Computed values

Y₂Pd₂In, (100) thin film, thickness ~8 Å, Cu replacing the outermost Pd atoms by LDA -> DOS near E_F (about ±0.2 eV) 0.792 states/eV per atom
In₄S₃Se₃ (C2, no. 5), (100) surface plane, 9.8 Å slab by PET-MAD-S 1.6 (machine-learned potential) -> surface energy per unit area 0.4 J/m2
Au2GaSb (I-42d), (110) surface, 8.0 Å film by HISS -> calculated electronic band gap 0.0 eV
Ca₂Pd₃AuSi₄ (P4̄m2, no. 115), neutral V_Pd (site 1 of 3), 40-site supercell by HSE06 -> DOS near E_F (about ±0.4 eV) 0.377 states/eV per atom
Ba₄O₃ (P4̄3m, no. 215), Sr_Ba, 1-in-16 replacement by evGW0@r²SCAN -> calculated largest eigenvalue gap in the neighborhood of the Fermi level 0.743 eV, calculated electronic gap between occupied and empty levels 0.299 eV
BaMg2AgIn (I4mm) by PET-OMat-S (machine-learned potential) -> formation enthalpy -0.3 eV atom⁻¹
MgPdGa (I4mm, no. 107), (100) surface plane, 4.9 Å slab by r2SCAN (remark: doubtful) -> DOS near E_F (about ±0.2 eV) 0.442 states/eV per atom
Ga₂SeS (R3m, no. 160), neutral V_S, 28-atom supercell, referenced to the pure elements by r²SCAN+D3(BJ) -> formation energy E_f 3.6 eV
Na₂ZnPH (P2₁/m, no. 11), (100) surface plane, 17.9 Å slab by HSE06 -> calculated minimum direct band gap 1.653 eV
Hg₃ZnTe₄ (I4̄2m, no. 121), (100) surface plane, 16.0 Å slab by HSE06 -> E_vac − E_VBM 5.5 eV
SrCuAs, (11-20) film, about 8 Å thick (on the ordered crystal's own axes), with Bi for the outermost As by HISS -> calculated electronic band gap 0.0 eV
HfSe2 (R-3m), sheet, 2 layers by SCAN+rVV10 -> E_vac − E_VBM 5.8 eV
InGeTe₂ (R3̄m, no. 166), (112̄0) surface plane, 6.4 Å slab by PBEsol -> surface energy per unit area 0.4 J/m2
SbInSeTe2 (R3m), sheet, 2 layers by PBEsol+D3(BJ) -> calculated electronic band gap 0.1 eV
Ga₂AlAsSe₃ (Cm, no. 8), (010) surface plane, 7.7 Å slab by PET-OMAD-S (machine-learned potential) (remark: doubtful: the cells may differ in a second way, such as a distortion that only some of them made, so their differences needn't come from the stated change) -> surface energy per unit area 0.4 J/m2
CoGaGe (P4/nmm, no. 129) by LDA (remark: doubtful) -> Hill shear modulus 77.60 GPa, E_Hill 195.3 GPa, c11 211.3 GPa, c12 75.96 GPa, c13 83.26 GPa, c33 332.1 GPa
H₂CuSe₂O₆ (P2₁/c, no. 14), Bi_Cu, 1-in-4 replacement by PBEsol (remark: not the ground state) -> substitution energy E_sub -0.8 eV
CuPd7Ag10 (P1), far pair by HISS -> DOS near E_F (about ±0.4 eV) 0.207 states/eV per atom
Sc₅TiIn₆ (Immm, no. 71), (001) surface plane, 13.3 Å slab by MACE-MPA-0 (machine-learned potential) -> surface energy per unit area 1.0 J/m2
Sc₅Ag₄In (P4/mmm, no. 123), (110) surface plane, 7.2 Å slab by PET-OMAD-S (machine-learned potential) -> surface energy per unit area 1.2 J/m2
GaAlPSb (P-4m2), neutral Ga interstitial, 32-atom cell, from the pure elements by SevenNet-l3i5 (machine-learned potential) -> formation energy E_f 2.0 eV
SrZn₃Ga (I4mm, no. 107), neutral Znᵢ, 25-atom supercell, referenced to the pure elements by MACE-MPA-0 (machine-learned potential) -> formation energy E_f 1.1 eV
ThZn4 (I4/mmm), Mg substituting for Zn (4-fold site), 1 in 20 by N12 -> DOS near E_F (about ±0.4 eV) 0.607 states/eV per atom
Li₂PbGeS₃Se (Cm, no. 8), (010) surface plane, 18.4 Å slab by HSE03 -> CBM depth below vacuum 2.9 eV